According to hybrid DFT (HSE06), orthorhombic AlNbO4 (space group Pnc2, #30) (+0.8% axial strain in the [100] direction) has a calculated smallest direct gap of 5.010 eV, an energy relative to the unstrained cell of 0.674 meV/atom and a uniaxial stress, positive in tension of 2.693 GPa.
According to hybrid DFT (HSE06), cubic Sn3P4 (space group P-43m, #215) has a calculated smallest direct gap of 1.569 eV.
At the hybrid DFT (HSE06) level, cubic Sr4Zr3PbO12 (space group Im-3m, #229) (in the Ba4Zr3PbO12 lattice) shows a calculated smallest direct gap of 3.962 eV.
At the DFT (r2SCAN) level, trigonal CsTlSnF6 (space group P312, #149) (remark: doubtful: two programs disagree under PBEsol) shows a calculated smallest direct gap of 5.476 eV.